Sn₃GeS₆Se₂ [#1] by DFT (PBEsol) → static ε_r 10.5
Ti₃V₂Si₃ [#193] by PW91 → calculated bandgap energy 0.00 eV
cubic SnTe, (001)-oriented surface, 12.6 Å film by DFT (PBE) (remark: doubtful: it includes the strain energy of another functional's geometry) → surface energy σ 0.13 J m⁻²
zinc-blende InSb [F-43m], (110) surface, 11.7 Å film by DFT (PBEsol) → CBM depth below vacuum 3.87 eV [observed: electron affinity = 4.59 eV (single crystal, (110) face, photoelectric threshold minus gap)]
Sc₂ZnSnO₆ [#146], substitutional N impurity at the O site (site 2 of 2), 8.33% N by DFT (PBEsol) → cell spin magnetic moment 1 Bohr magnetons
SnPbS₂ [#123], (110)-oriented surface, 5.9 Å film by HSE06 hybrid DFT → E_vac − E_VBM 4.60 eV
CsCl-type NiMn by DFT (PBEsol) → formation enthalpy 0.04 eV atom⁻¹
IrPt [#166], (10-10)-oriented surface, 4.0 Å film by DFT-LDA → surface energy σ 2.52 J m⁻²